First-principles data

Calculations on the reaction W(CO)6 → W(CO)5* + CO* at a full inhibitor layer of aniline (bound by aniline → C6H6N* + ½ H2; 4.5 per nm²) on clean TiN(100) surface (simulation cell cross-section 1.78 nm²) with r²SCAN+rVV10 (remark: not checked against measurements; an unconfirmed saddle; its electronic state is in doubt) yield an ETS − EIS, with the adsorbed state as initial state (IS) of 2.39 eV.
Calculations on the reaction [C6H5N]H* + Ru(EtCp)2 → [C6H5N]Ru(EtCp)* + EtCpH (Ru(EtCp)2 = bis(ethylcyclopentadienyl)ruthenium) at a full inhibitor layer of aniline (bound by aniline → C6H6N* + H*; 1.4 per nm²), less one molecule per cell, on dried a-SiO2 with strained, exposed Si sites and 1.4 free OH/nm² (simulation cell cross-section 1.45 nm²) with r²SCAN+rVV10 (remark: not checked against measurements; crowded by its periodic images; one patch of a glass that a learned potential made; the slab has a lower form) yield an ETS − EIS, with the adsorbed state as initial state (IS) of 2.89 eV.
With optB88-vdW//r²SCAN+rVV10, we obtain for the reaction acetone → C3H5O* + H* (as an enolate) on amorphous HfO2 with 6.7 OH/nm² (simulation cell cross-section 1.19 nm²) (remark: r2SCAN+rVV10 missed its lab check on barriers; one patch of a glass that a learned potential made) an ETS − EIS, with the adsorbed state as initial state (IS) of 0.85 eV and an apparent barrier (transition state vs. separated reactants) of -0.22 eV.
With optB88-vdW//r²SCAN+rVV10, we obtain for the reaction Si-H* + Ru(EtCp)2 → Si-Ru(EtCp)* + EtCpH (Ru(EtCp)2 = bis(ethylcyclopentadienyl)ruthenium) at a full inhibitor layer of butanethiol (bound by BuSH + NH2* → C4H9S* + NH3; 3.4 per nm²), less one molecule per cell, on Si(100)(2×1) saturated with one NH2/H pair per dimer (all NH2 on one side of the row) (simulation cell cross-section 1.18 nm²) (remark: not checked against measurements; a spectator ligand has slipped on or left its metal; an unconfirmed saddle; crowded by its periodic images) an ETS − EIS, with the adsorbed state as initial state (IS) of 2.26 eV.
With rev-vdW-DF2//r²SCAN+rVV10, we obtain for the reaction [C5H7O2]* + Mo(C6H6)2 → [C5H7O2]Mo(C6H6)* + C6H6 at a full inhibitor layer of acetylacetone (enol) (bound by Hacac + NH2* → C5H7O2* + NH3; 3.4 per nm²), less one molecule per cell, on a-Si3N4 with 4.3 NH2/nm² and 4.3 NH/nm² (simulation cell cross-section 1.16 nm²) (remark: not checked against measurements; from a constrained structure, not a true saddle; its edge-sharing tetrahedra may be unusually reactive; one patch of a glass that a learned potential made; the slab has a lower form) an ETS − EIS, with the adsorbed state as initial state (IS) of 1.25 eV.